## rhombohedral CaCN2 (calcium carbodiimide) [R-3m]
a calculation of effective masses (r2SCAN on HSE06's structure, without spin-orbit coupling) results
hole effective mass in the lightest direction: 0.60 m0
hole effective mass in the heaviest direction: 1.72 m0
VB1–VB2 splitting at the VBM: 0.00 eV
closest approach in energy of the next band to the lowest conduction band in the vicinity of the CBM: 2.46 eV
minimum VB1–VB2 splitting over states near the VBM: 0.00 eV

## tetragonal MgKP [P4/nmm]
a calculation of effective masses (r2SCAN on HSE06's structure, without spin-orbit coupling) results
hole effective mass in the lightest direction: 0.65 m0
hole effective mass in the heaviest direction: 13.87 m0
VB1–VB2 splitting at the VBM: 0.00 eV
closest approach in energy of the next band to the lowest conduction band in the vicinity of the CBM: 0.19 eV
minimum VB1–VB2 splitting over states near the VBM: 0.00 eV
r2SCAN mean effective mass m* of the heavier carrier type: 0.96 m0

## tetragonal Sn6HfBa7O21 [P4/mmm]
a calculation of effective masses (r2SCAN on HSE06's structure, without spin-orbit coupling) results
hole effective mass in the lightest direction: 1.38 m0
hole effective mass in the heaviest direction: 11.8 m0
VB1–VB2 splitting at the VBM: 0.10 eV
closest approach in energy of the next band to the lowest conduction band in the vicinity of the CBM: 0.45 eV
minimum VB1–VB2 splitting over states near the VBM: 0.01 eV
absolute CBM offset between spin channels: 0.00 eV

## monoclinic ordered GaSb0.2P0.8 [Cm]
a calculation of effective masses (r2SCAN on HSE06's structure, without spin-orbit coupling) results
hole effective mass in the lightest direction: 0.11 m0
hole effective mass in the heaviest direction: 17.94 m0
VB1–VB2 splitting at the VBM: 0.44 eV
closest approach in energy of the next band to the lowest conduction band in the vicinity of the CBM: 0.16 eV
minimum VB1–VB2 splitting over states near the VBM: 0.36 eV
r2SCAN mean effective mass m* of the heavier carrier type: 0.30 m0